Computed values

| Compound | Case | Method | Remark | net Mo loading per cycle at T = 100 °C [atoms/nm²] |
|---|---|---|---|---|
| thermal ALD of Mo on Mo(321) from MoCl4, then B2H6 | doses: 10 Pa for 2 s then 100 Pa for 10 s, with 5 s purges | a mean-field microkinetic model on optB88-vdW//rev-vdW-DF2 (worse than guessing on published processes) | this model missed its lab check; every site acts as a step edge in the model; saturation is unsure, as dense layers rebuild the surface; no growth of Mo, with solid MoB2 favoured; that may be false, as this functional puts deposition too far uphill | 0.00 |